When the (110) surface plane of Ca₃Pm₃Tl₂ON [P4mm, No. 99] is calculated with r2SCAN+rVV10, the surface energy σ is 1.18 J/m².
When the (311) surface plane of Cr₃CoNiSiC [F4̄3m, No. 216] is calculated with r2SCAN meta-GGA, the surface energy σ is 2.63 J/m².
When the (101) surface plane of Ag₂TaSbO₆ [Imm2, No. 44] is calculated with r2SCAN meta-GGA, the surface energy σ is 1.01 J/m².
When the (111) surface plane of HfTaOs₄Al₂ [P4/mmm, No. 123] is calculated with r2SCAN meta-GGA, the surface energy σ is 3.11 J/m².
When the (210) surface plane of LiCo₂Si [Fm3̄m, No. 225] (spin-restricted) is calculated with r2SCAN meta-GGA, the surface energy σ is 2.44 J/m².
When the (112̄6) surface plane of Zr₂Nb₄Mn₇ [R3̄m, No. 166] (spin-restricted) is calculated with GGA-PBEsol, the surface energy σ is 2.89 J/m².
When the (110) surface plane of CsRb₂TlAt₄ [Pmm2, No. 25] is calculated with r2SCAN+rVV10 (remark: perhaps lowered by a distortion), the surface energy σ is 0.17 J/m².
When the (111) surface of Si3B22C4 [Cm] is calculated with r2SCAN meta-GGA (remark: may be polar), the surface energy σ is 2.91 J/m².
When the (101̄0) surface plane of Cr₃TeSe₂ [P6₃/mmc, No. 194] is calculated with r2SCAN+rVV10, the surface energy σ is 0.65 J/m².
We ran r2SCAN meta-GGA on the (101) surface plane of YFeRu [Imma, No. 74] and found that its surface energy σ is 1.89 J/m².
When the (112̄0) surface plane of Sc₃RhO₆ [R3̄, No. 148] is calculated with r2SCAN+rVV10 (remark: may be polar), the surface energy σ is 1.96 J/m².
We ran r2SCAN meta-GGA on the (041) surface of BeZnP2 [Cmcm] and found that its surface energy σ is 0.48 J/m².
We ran r2SCAN meta-GGA on the (010) surface plane of MoMn₄C₂ [Cmcm, No. 63] and found that its surface energy σ is 1.74 J/m².
We ran r2SCAN meta-GGA on the (21-30) surface of NbWMn4 [P63mc] and found that its surface energy σ is 2.43 J/m².
We ran GGA-PBEsol on the (112) surface plane of MgNi₆Ga [P4/mmm, No. 123] and found that its surface energy σ is 1.87 J/m².
We ran r2SCAN meta-GGA on the (111) surface plane of Cu₃MnCr₄O₁₂ [Im3̄, No. 204] and found that its surface energy σ is 1.28 J/m².
We ran r2SCAN meta-GGA on the (21̄1̄2) surface plane of KTlBiF₆ [P31c, No. 159] (remark: perhaps lowered by a distortion) and found that its surface energy σ is 0.39 J/m².
We ran r2SCAN meta-GGA on the (100) surface of ZnZrN2 [I41/amd] and found that its surface energy σ is 1.22 J/m².
We ran r2SCAN meta-GGA on the (110) surface plane of CuTi₂Te₄ [Fd3̄m, No. 227] and found that its surface energy σ is 0.46 J/m².
When the (101) surface plane of BaSb₂Te₄ [P2₁/c, No. 14] is calculated with r2SCAN meta-GGA, the surface energy σ is 0.27 J/m².
When the (130) surface plane of Mg₂HfSe₄ [Cmmm, No. 65] is calculated with r2SCAN+rVV10, the surface energy σ is 0.69 J/m².
When the (110) surface plane of Mn₄OsIr₂Ga [I4/mmm, No. 139] is calculated with r2SCAN meta-GGA, the surface energy σ is 2.32 J/m².
We ran r2SCAN meta-GGA on the (103) surface plane of ThMn₂AlGe [I4mm, No. 107] and found that its surface energy σ is 1.31 J/m².
We ran r2SCAN+rVV10 on the (101̄) surface plane of K₅Ti₆Te₁₂ [Pm, No. 6] and found that its surface energy σ is 0.34 J/m².